When Hf on Al's site next to Zr on Al's site in wurtzite AlN (space group P63mc) (in its lowest form at each charge) is calculated with r2SCAN (remark: not checked against measurements), the relaxation volume (charge 0) is 17.8 Å³, the slope of the formation energy with tensile biaxial strain in the (001) plane (charge 0) is -516 meV/% and the slope of the formation energy with tensile strain under uniaxial stress along [100] (charge 0) is -184 meV/%. We ran HSE06 on the C-Ca pair (C_Al–Ca_Al) in corundum (alumina) (in its lowest form at each charge) (remark: not checked against measurements) and found that its relaxation volume (charge 0) is 13.4 Å³, its slope of the formation energy with tensile biaxial strain in the (001) plane (charge 0) is -317 meV/%, its slope of the formation energy with tensile strain under uniaxial stress along [100] (charge 0, minimum over orientations) is -152 meV/% and its slope of the formation energy with tensile strain under uniaxial stress along [100] (charge 0, maximum over orientations) is -74 meV/%. We ran r2SCAN on Be on Si's site next to P on C's site in 4H-SiC (space group P63mc) (in its lowest form at each charge) (remark: the spin is unsure; not checked against measurements) and found that its relaxation volume (charge +1, Fermi level at the valence band top) is 7.6 Å³, its relaxation volume (charge +1, Fermi level at the conduction band bottom) is 7.9 Å³, its slope of the formation energy with tensile biaxial strain in the (001) plane (charge +1, Fermi level at the valence band top) is -163 meV/%, its slope of the formation energy with tensile strain under uniaxial stress along [100] (charge +1, Fermi level at the valence band top, minimum over orientations) is -166 meV/% and its slope of the formation energy with tensile strain under uniaxial stress along [100] (charge +1, Fermi level at the valence band top, maximum over orientations) is -15 meV/%.